Simulation summary

[r2SCAN] low-density a-InGaZnO4 (ρ = 5.53 g/cm³), O atom (bonded to 2 Ga and 1 Zn; 3.41 Å from the defect) at interstitial H (charge -1; as a hydroxyl; nearest metals Zn at 2.3 Å, In at 2.5 Å, In at 2.6 Å, In at 3.0 Å and Ga at 3.5 Å) (remark: such values missed their lab check; a learned potential made the glass; metals trap two of the electrons, and in HSE06 such forms are almost never as stable as charge +1; includes a lasting rearrangement of the glass): ¹⁷O QCC (C_Q) = 5.24 MHz, EFG asymmetry parameter η = 0.35